DFT results

## Cl-covered monoclinic HfO2(-111), 9.2 Cl atoms/nm², reaction Hf(SCH3)4* → Hf vacancy + Hf(SCH3)4(g) at a top Hf atom (originally bonded to 4 O and 3 Cl), 1.31 nm² surface cell
rev-vdW-DF2//r2SCAN+rVV10 results
remark: not checked against measurements; includes the strain of a crowded layer; may include a rearrangement of the surface
etch product desorption energy: 2.50 eV

## β-ZrF4(100), reaction Zr(CH3COO)2* + 2 F* → Zr vacancy + ZrF2(CH3COO)2(g) at a top Zr atom (originally bonded to 6 F), 1.54 nm² cell
r2SCAN+rVV10 results
remark: not checked against measurements
etch product desorption energy: 4.75 eV

## ZnF2(110), reaction Zn(PMe3)2* + 2 F* → Zn vacancy + ZnF2(PMe3)2(g) at a top Zn atom (originally bonded to 5 F), 1.65 nm² surface cell
rev-vdW-DF2//r2SCAN+rVV10 results
remark: not checked against measurements; a state may be metastable
etch product desorption energy: 3.17 eV

## AlF3/α-AlF3(01-12) with one AlF3 unit added, reaction Al(CF3COO)3* → Al(CF3COO)3(g) at the added Al atom (originally bonded to 5 F), 1.92 nm² surface cell
ωB97M-V//r2SCAN+rVV10 results
remark: not checked against measurements; a state may be metastable
etch product desorption energy: 4.37 eV

## amorphous-state HfOF2, reaction Hf(NMe2)3* + F* → Hf vacancy + HfF(NMe2)3(g) at a top Hf atom (originally bonded to 6 F), 1.39 nm² surface cell
ωB97M-V//r2SCAN+rVV10 results
remark: not checked against measurements; one site of one small amorphous model
etch product desorption energy: 4.10 eV

## NiCl2(10-14) with one added NiCl2 unit, reaction Ni(TMEDA)* + 2 Cl* → NiCl2(TMEDA)(g) (TMEDA = tetramethylethylenediamine) at the added Ni atom (originally bonded to 4 Cl), 1.44 nm² cell
HSE06-D3(BJ)//r2SCAN+rVV10 results
remark: not checked against measurements
etch product desorption energy: 1.82 eV

## fluorinated (0001)-oriented alpha-phase Al2O3, fluorine areal density 10.2×10¹⁴ cm⁻², reaction Al(PEt3)* + 3 F* → Al vacancy + AlF3(PEt3)(g) at a top Al atom (originally bonded to 3 F and 3 O), with surface reconstruction, 1.37 nm² surface cell
ωB97M-V//r2SCAN+rVV10 results
remark: not checked against measurements; the surface has many rebuilt forms, and lower ones may exist
etch product desorption energy: 5.28 eV

## LaCl3(10-10), reaction LaI3* → La vacancy + LaI3(g) at a top La atom (originally bonded to 8 Cl), 1.96 nm² surface cell
ωB97M-V//r2SCAN+rVV10 results
remark: not checked against measurements; a state may be metastable
etch product desorption energy: 5.53 eV